According to HSE06 (partly with r2SCAN force constants) + T-matrix and Boltzmann transport, an oxygen substitutional on carbon (O_C) in 3C-CSi (net charge +1, 1 unpaired e⁻, 1E20 defects/cc, free-carrier scattering omitted) (remark: the same calculation in r2SCAN missed its lab check on dopants that give free carriers; leaves out scattering by the defect's spin or reorientation) has a mean phonon-defect scattering rate from the mass change alone (2 THz) of 0.0013 ns⁻¹, a mean phonon-defect scattering rate from the mass change alone (3 THz) of 0.0070 ns⁻¹, a mean phonon-defect scattering rate from the mass change alone (4 THz) of 0.024 ns⁻¹, a mean phonon-defect scattering rate from the mass change alone (6 THz) of 0.15 ns⁻¹, a mean phonon-defect scattering rate from the mass change alone (8 THz) of 0.69 ns⁻¹ and a mean phonon-defect scattering rate from the mass change alone (12 THz) of 0.90 ns⁻¹. According to PBEsol (partly with r2SCAN force constants) + T-matrix and Boltzmann transport, an indium substitutional on gallium (In_Ga) in beta-Ga2O3 (C2/m, monoclinic) (neutral defects on octahedrally coordinated Ga sites at 1×10²⁰ cm⁻³) (remark: the same calculation in r2SCAN missed its lab check; the longest shear waves are probably too slow) has a mean phonon-defect scattering rate from the mass change alone (1 THz) of 0.042 ns⁻¹.